| Compound | Symmetry | System | Theory | Remark | Result |
|---|---|---|---|---|---|
| As$_{5}$Mo$_{6}$P | #189 | - | r2SCAN meta-GGA | - | heat of formation -0.34 eV per atom |
| GaSc$_{3}$Zn$_{2}$ | #164 | -0.8% biaxial strain parallel to (0001) | HSEsol+SOC | - | calculated electronic band gap 0.00 eV |
| AsMnRu$_{2}$ | #225 | - | OFR2 | - | mean atomic volume 13.4 Å3/atom |
| C$_{2}$NNbZr$_{2}$ | #139 | - | MACE-MPA-0 (machine-learned potential) | without LO-TO splitting | top zone-centre optical mode 592 1/cm |
| Na$_{2}$SbTe$_{4}$Y | #10 | lattice fixed to that of Na$_{2}$LaSbTe$_{4}$ | GGA-PBEsol | - | calculated electronic band gap 0.85 eV |
| InSbTi | #129 | - | r2SCAN meta-GGA | - | heat of formation -0.22 eV per atom |
| AsB$_{5}$P$_{2}$Sb$_{2}$ | #5 | - | r2SCAN meta-GGA | - | average distance between Sb and its 4 nearest neighbours 2.245 angstrom |
| Cd$_{4}$Hg$_{2}$STe$_{5}$ | #156 | - | HSE06 hybrid DFT | - | calculated electronic band gap 0.39 eV |
| B$_{3}$InN$_{4}$ | #215 | external pressure of 6 GPa | GFN1-xTB (tight binding) | - | mean atomic volume 8.0 Å3/atom |
| ordered Ge$_{0.25}$Sn$_{0.625}$Si$_{0.125}$ | #35 | +1.5% biaxial strain parallel to (001) | SevenNet-0 (machine-learned potential) | - | energy relative to the unstrained structure 2.901 meV/atom; average in-plane stress (tensile positive) 0.930 GPa |
| Cu7Sn | Fm-3m | - | MACE-MPA-0 (machine-learned potential) | - | mean atomic volume 13.2 Å3/atom |
| AlB2-type B$_{2}$Nb | #191 | - | r2SCAN meta-GGA | without LO-TO splitting | top zone-centre optical mode 796 1/cm |
| CuBS2 | I-42d | - | GGA-PBEsol | - | C$_{44}$ 84.30 GPa; Poisson's ratio from the Hill-averaged bulk and shear moduli 0.276; polycrystalline longitudinal sound velocity 7.218 km s⁻¹; polycrystalline transverse sound velocity 4.018 km s⁻¹; elastic Debye temperature θ$_{D}$ 555.6 K |
| HfZn$_{3}$ | #221 | - | optB88-vdW | - | C$_{44}$ 68.99 GPa; Poisson's ratio from the Hill-averaged bulk and shear moduli 0.317; polycrystalline longitudinal sound velocity 4.106 km s⁻¹; polycrystalline transverse sound velocity 2.128 km s⁻¹; elastic Debye temperature θ$_{D}$ 279.2 K |
| Ca$_{2}$N$_{2}$Ru | #139 | - | r2SCAN meta-GGA | - | mean atomic volume 16.0 Å3/atom |
| CaY2Pt3 | P4/mmm | - | PET-MAD-S 1.6 (machine-learned potential) | - | maximum phonon frequency at Γ (simulation cell) 207.0 1/cm |
| Ba3Ti2Se6 | I4/mmm | on the lattice of Ba3Ti2S6 | DFT-LDA | - | calculated electronic band gap 0.00 eV |
| V | #223 | - | N12-SX | - | density of states N(E) averaged over approximately E$_{F}$ ± 0.2 eV 0.371 states/eV per atom |
| C$_{2}$MgO$_{6}$Pb | #148 | - | GGA-PBEsol | - | bulk elastic modulus 88 GPa |
| ordered Ta$_{0.25}$Nb$_{0.75}$Cr$_{2}$ | #115 | - | r2SCAN meta-GGA | - | calculated electronic band gap 0.00 eV |
| CdO$_{4}$Sc$_{2}$ | #111 | - | SevenNet-l3i5 (machine-learned potential) | - | Hill-averaged shear modulus G$_{H}$ 23.45 GPa; VRH-averaged elastic modulus E 63.47 GPa; C$_{11}$ 93.54 GPa; C$_{12}$ 76.74 GPa; C$_{13}$ 57.56 GPa; C$_{33}$ 85.80 GPa |
| ordered Mg$_{0.25}$Cd$_{0.75}$S | #121 | - | GGA-PBEsol | - | static dielectric constant ε$_{0}$ 8.8 |
| CuInN$_{2}$Ti$_{4}$ | #187 | - | r2SCAN+D3(BJ)-ATM+SOC | - | mean atomic volume 13.2 Å3/atom |
| AgPdSn | #44 | - | HSE06 hybrid DFT | - | density of states N(E) averaged over approximately E$_{F}$ ± 0.2 eV 0.261 states/eV per atom; ⟨v$_{F}$⟩ 11.39 10⁵ m/s |